Calculated properties

We ran r2SCAN+rVV10//rev-vdW-DF2 on the H-elimination step cyclo[CH(SiH)CHCHCHCH]* → cyclo[CH(Si)CHCHCHCH]* + H* on a NiSi(111) slab with Ni/Si termination (remark: the same calculation in rev-vdW-DF2 missed its lab check; the saddle is mainly another motion than the bond's breaking) and found that its energy barrier for the surface reaction from the adsorbed initial state is 0.57 eV. We ran CCSD(T)//ωB97X-D3(BJ) on dissociative ionization of gaseous CF3NO by electron impact to give rearranged CF3N⁺, neutral O and 2 outgoing electrons (parent molecule: trifluoronitrosomethane) and found that its thermodynamic threshold (T = 0 K) is 16.37 eV. When gaseous S2 (name: disulfur) is calculated with binary-encounter-Bethe (BEB) theory on Hartree-Fock orbitals with an ωB97M-V threshold, the maximum total electron ionization cross section σ_max is 7.07 Å². We ran r2SCAN+rVV10//rev-vdW-DF2 on the reaction CHNCC* → CCNC* + H* on Al/Co-terminated CoAl(110) (remark: not checked against measurements; the slab's lower magnetic state isn't used) and found that its energy change of the surface reaction, each species adsorbed on its own is -0.25 eV. We ran RPBE on Cu at the (11-23)[1-100] symmetric tilt grain boundary in hcp Ru (1.21 solute atoms per nm²) (remark: the same calculation in r2SCAN missed its lab check) and found that its strongest-binding-site segregation energy, relative to the most stable site in bulk Ru (negative if bound) is -0.67 eV. We ran a collision-limit estimate on r2SCAN-D4//PBE0-D3(BJ) on the gas-phase reaction Hf(tBu)(NMe2)3 → Hf(NMe2)3 + tBu (remark: not checked against measurements) and found that its log10 of the upper limit to the high-pressure-limit rate constant (s⁻¹) at 200 °C is -6.8, its log10 of the upper limit to the high-pressure-limit rate constant (s⁻¹) at 300 °C is -2.1 and its log10 of the upper limit to the high-pressure-limit rate constant (s⁻¹) at 400 °C is 1.3. When N_O in MgO (magnesium oxide) in Fm-3m (charge -1, no free-carrier scattering, 1e20 defects/cm³) is calculated with HSE06 (partly with r2SCAN force constants) + T-matrix and Boltzmann transport (remark: the same calculation in r2SCAN missed its lab check on dopants that give free carriers; the defect's scattering is probably a little low), the κph at 300 K for a 20 nm phonon-boundary scattering length is 18.7 W/(m·K), the κph at 300 K for a 100 nm phonon-boundary scattering length is 31.0 W/(m·K) and the κph at 300 K for a 1000 nm phonon-boundary scattering length is 42.8 W/(m·K). We ran r2SCAN meta-GGA on a freestanding 0.37 nm (101) film of CuAl2 intermetallic in I4/mcm (6 atomic layers, both faces Al-terminated and cut 0.34 Å above the next Cu layer, 300 K, current along [1-1-1], by projection on atomic spheres) and found that its relative contribution of atomic layer 1 from the top (aluminum) to the ballistic conductance is 12.1 %, its relative contribution of atomic layer 2 from the top (copper) to the ballistic conductance is 24.3 % and its relative contribution of atomic layer 3 from the top (aluminum) to the ballistic conductance is 13.6 %. When an ordered monolayer of the carboxylic acid C13H26O2 (R-COOH → RCOO* + ½ H2, R = dodecyl) on bare TiN(100) surface (4.48 molecules per nm², 2 per cell) is calculated with rev-vdW-DF2 (remark: this kind of calculation missed its lab check; such changes were mostly too negative), the work function shift relative to the uncoated surface is 0.08 eV. We ran DFT (PBEsol) on antipolar o-ZrO2 (Pbca) with Si substituted at 9.38% of the cation sites (stress-free, one quasi-random Zr29Si3O64 cell) (remark: not checked against measurements) and found that its pseudocubic lattice parameter, shortest axis is 4.997 angstrom, its bpc (apc ≤ bpc ≤ cpc) is 5.078 angstrom and its longest cell edge in the pseudocubic setting is 5.191 angstrom. We ran r2SCAN on r2SCAN+rVV10 geometries on the adsorbed product of the step O-H* + WF6 → O-WF5* + HF on hydroxylated wz-ZnO(0001) (5.6 μ-OH nm⁻²) (coverage 0.92 per nm²) (remark: the slab has an unscreened polarization field; the product may have lower forms) and found that its ΔE_vac relative to the adsorbate-free surface is 2.75 eV. We ran ωB97M-V//ωB97X-D3(BJ) on the gas-phase dissociative electron attachment e⁻ + Me2NNH2 → CH3NNH2 + CH3⁻ (parent molecule: 1,1-dimethylhydrazine) (remark: not checked against measurements) and found that its thermodynamic threshold (T = 0 K) is 2.63 eV. We ran transition-state theory on rev-vdW-DF2//r2SCAN+rVV10 on the reaction PhSH → SPh* + H* (by S-H scission, opening one of the surface's Si-O bonds; PhSH = benzenethiol) on methylated a-SiO2 (SiOCH model) with 2.8 Si-CH3 and 1.4 OH per nm² (1.45 nm² cell, gas at 10 Pa) (remark: this method missed its lab check on sticking probabilities; one patch of a glass that a learned potential made; the saddle may be that of another motion; the slab may have a lower form; with estimated vibrations) and found that its log10 of the net rate per site in s⁻¹ at 150 °C, ignoring competing reactions is -18.4, its log10 of the net rate per site in s⁻¹ at 250 °C, ignoring competing reactions is -15.1, its log10 of the net rate per site in s⁻¹ at 350 °C, ignoring competing reactions is -12.9 and its log10 of the net rate per site in s⁻¹ at 450 °C, ignoring competing reactions is -11.2. When gaseous COS (name: carbonyl sulfide) is calculated with binary-encounter-Bethe (BEB) theory on Hartree-Fock orbitals with an ωB97M-V threshold (remark: not checked against measurements), the total electron-impact ionization cross section at 100 eV is 5.65 Å², the total electron-impact ionization cross section at 200 eV is 4.56 Å², the total electron-impact ionization cross section at 500 eV is 2.72 Å² and the total electron-impact ionization cross section at 1000 eV is 1.66 Å². We ran rev-vdW-DF2//r2SCAN+rVV10 on the reaction OH(surface) + HCl(g) → Cl(surface) + H2O(g) on hydroxylated rutile SnO2(110), with 4.7 terminal OH and 4.7 bridging OH per nm², after replacing 7.0 OH per nm² by Cl (1.29 nm² cell) (remark: not checked against measurements; sensitive to the slab's thickness) and found that its mean ΔE_rxn from zero up to this coverage is -0.11 eV and its mean ΔE_rxn from 4.7 nm⁻² up to this coverage is 0.18 eV. When sphalerite-type Ga0.75Sc0.25N with Y occupying 4.17% of the cation sublattice (stress-free, one quasi-random Ga34Sc12Y2N48 cell) is calculated with r2SCAN+rVV10, the V/N_cation is 24.57 Å³. When an adlayer of hfac on Cu(111) (1.41 nm² cell, hfac: hexafluoroacetylacetonate) is calculated with rev-vdW-DF2, the φ (coverage 3.5 nm⁻²) is 5.89 eV and the mean Bader partial charge summed over each adsorbate, at 3.5 adsorbates per square nanometer is -0.75 e. We ran rev-vdW-DF2 on the reaction chain-C6* → CCCCC* + C* on Al/Ni-terminated NiAl(110) (chain-C6: a chain of bare carbon atoms) (remark: not checked against measurements) and found that its energy change of the surface reaction, each species adsorbed on its own is 0.03 eV. When the aqueous equilibrium [SbCl3(OH)]⁻ + Cl⁻ + H⁺ ⇌ [SbCl4(H2O)]⁻ is calculated with ωB97M-V/SMD//B3LYP-D4 with 12 explicit outer waters (remark: not checked against measurements, and ωB97M-V/SMD's mean absolute error on binding constants is 1.8 log units), the log10(Keq) at T = 25 °C is -2.1 and the ΔrG⦵(25 °C) is 11.9 kJ mol⁻¹. When an O atom (bonded to 3 In; 3.68 Å from the defect) at an O vacancy (charge 0; the missing O was bonded to 3 In; nearest metals In at 2.0 Å, In at 2.1 Å, In at 2.3 Å, In at 2.9 Å and Zn at 3.2 Å) in amorphous In-Ga-Zn-O (In:Ga:Zn = 10:1:1) is calculated with r2SCAN meta-GGA (remark: not checked against measurements; a learned potential made the glass; it may ionize in a larger cell; with the core hole its sign may differ), the O 1s XPS binding energy shift (initial-state approximation) referenced to the mean of all O sites in the defect-free film is -0.13 eV and the initial-state contribution to the O 1s binding energy shift, referenced to the same atom with no defect present is -0.01 eV. When the barium–mercury neutral-atom pair in isolation (lowest electronic state found, the interaction energy over the bare nuclei's repulsion) is calculated with scalar-relativistic r2SCAN (remark: not checked against measurements), the screening function φ(1.5 Å) is 0.00108, the screening function φ(1.6 Å) is 0.000797, the screening function φ(1.8 Å) is 0.000437, the screening function φ(2 Å) is 0.000245, the screening function φ(2.2 Å) is 0.000139 and the screening function φ(2.4 Å) is 7.85e-05. When an O atom (bonded to 4 In; 3.39 Å from the defect) at interstitial H (charge -1; as a hydroxyl; nearest metals In at 2.3 Å, In at 2.6 Å, In at 2.7 Å, In at 2.8 Å and In at 3.0 Å) in amorphous In2O3 (a-In2O3) is calculated with HSE06 on r2SCAN geometries (remark: such values missed their lab check; a learned potential made the glass; it may ionize in a larger cell; metals trap two of the electrons, and in HSE06 such forms are almost never as stable as charge +1; includes a lasting rearrangement of the glass; the sign means little, as η is near 1), the C_Q(¹⁷O) is -2.21 MHz. When the reaction AsH3(g) → AsH2* + H* (dissociative adsorption) at two atoms of one trimer (bare As and bare As) on GaAs(111)B-2×2 free of foreign adsorbates (1.66 nm² cell) is calculated with rev-vdW-DF2//r2SCAN+rVV10 (remark: not checked against measurements), the ΔE_ads before reaction (negative if bound) is -0.24 eV and the energy of the product relative to the separated reactants is -0.17 eV. When gaseous Cr(CO)5(OH2) is calculated with PBE0-D3(BJ) (remark: a structure keeps a stray imaginary mode), the magnitude of the dipole moment is 5.23 D, the energy of the highest occupied molecular orbital is -6.50 eV, the calculated frontier orbital energy gap is 4.25 eV, the ZPE is 179.1 kJ mol⁻¹, the standard molar entropy S°_m(298 K) is 494 J/(mol K) and the harmonic wavenumber of the most intense infrared absorption is 2062 cm-1. We ran rev-vdW-DF2 on the elementary step BH2N(CH3)2* + * → N(CH3)2* + BH2* on Mo(110) and found that its boron-nitrogen distance in the activated complex (bond being broken) is 2.34 angstrom, its modulus of the imaginary harmonic frequency of the transition structure on a rigid slab is 278 cm-1, its net Bader charge of the adsorbate at the transition state is -0.89 e and its ZPE correction to the forward barrier is -0.13 eV. When fluorine interstitial (F_i) in a-In-Ga-Zn-O with In:Ga:Zn = 3:1:2 (at a site where it rests at charge -1 as a fluoride ion, with F bonded to In at 2.07 Å, In at 2.11 Å, Fermi level at the conduction band minimum, against ½F2) is calculated with HISS (remark: a learned potential made the glass; not checked against measurements; one site in one model), the E^f (q = -1) is -3.97 eV. We ran r2SCAN+rVV10 on monoclinic (P21/c) HfO2 with Al on 6.25% of the cation sites and Ta on 6.25% of the cation sites (clamped to the polar phase's (001) plane at -2% biaxial strain, in its own lowest orientation, one quasi-random Hf28Al2Ta2O64 cell) (remark: not checked against measurements) and found that its mean static relative permittivity at constant strain is 17.3, its out-of-plane static permittivity at fixed strain, long axis along the film normal and twofold axis in plane is 14.9, its average high-frequency dielectric constant ε∞ is 4.62, its ε_min^S (static, smallest principal value) is 14.5, its intermediate principal static κ at fixed strain is 18.6 and its maximum principal value of the clamped static dielectric tensor (constant strain) is 18.9. When the aqueous cleavage of the Si-O bond of SiH-O at a corner of the cage Si4O6, whose other corners bear H (a cluster model of hydrogen silsesquioxane) by OH⁻ (3 further explicit waters, etchant at 1 mol/L, associative path) is calculated with ωB97M-V/C-PCM//B3LYP-D4 (remark: this method missed its lab check), the ΔG of the reactant complex vs. separated reactants (25 °C) is 43.9 kJ mol⁻¹, the Gibbs free energy of the first intermediate (adduct) relative to the separated reactants at 25 °C is 31.2 kJ mol⁻¹, the ΔG of the second intermediate vs. separated reactants (adduct, 25 °C) is -35.5 kJ mol⁻¹, the G(TS3, Si-O breaking) − ΣG(isolated reactants) at 25 °C is -27.6 kJ mol⁻¹ and the ΔG of the product complex vs. separated reactants (25 °C) is -93.3 kJ mol⁻¹. We ran LAK on r2SCAN geometries on an O atom (bonded to 2 Ga and 1 Zn at 1.81 to 1.95 Å) in amorphous In-Ga-Zn-O (In:Ga:Zn = 2:1:2) (defect-free, quenched sample 1) (remark: such values missed their lab check; a learned potential made the glass) and found that its C_Q(¹⁷O) is 4.88 MHz. When the ligand transfer F* + Al(CH3)3 → CH3* + AlF(CH3)2, which hands CH3 to a top Si atom (originally bonded to 3 N and 1 F) on β-Si3N4(0001) (θ_F = 6.0 nm⁻², θ_NH = 6.0 nm⁻²) (1.50 nm² cell) is calculated with transition-state theory on HSE06-D3(BJ)//r2SCAN+rVV10 (remark: r2SCAN+rVV10 missed its lab check on barriers; a higher saddle may lie on the way), the log10 of the reaction rate per free site (s⁻¹) from the gas at 1 Torr and 150 °C is -11.8, the log10 of the reaction rate per free site (s⁻¹) from the gas at 1 Torr and 250 °C is -9.8, the log10 of the reaction rate per free site (s⁻¹) from the gas at 1 Torr and 350 °C is -8.5, the base-10 logarithm of the forward rate constant in s⁻¹ at 150 °C, with the adsorbed state as the initial state is -7.2, the base-10 logarithm of the forward rate constant in s⁻¹ at 250 °C, with the adsorbed state as the initial state is -3.8 and the base-10 logarithm of the forward rate constant in s⁻¹ at 350 °C, with the adsorbed state as the initial state is -1.4. We ran ωB97M-V//ωB97X-D3(BJ) on the gas-phase dissociation ZrCl2(NEt2)⁻ → ZrCl2⁻ + NEt2 (remark: not checked against measurements) and found that its dissociation energy at 0 K is 3.35 eV. We ran r2SCAN meta-GGA on an O atom (bonded to 2 In, 1 Ga and 1 Zn at 1.91 to 2.20 Å) in amorphous In-Ga-Zn-O (In:Ga:Zn = 2:1:1) (defect-free, quenched sample 1) (remark: such values missed their lab check; a learned potential made the glass; the sign means little, as η is near 1) and found that its C_Q(¹⁷O) is 1.17 MHz and its EFG asymmetry parameter η is 0.96.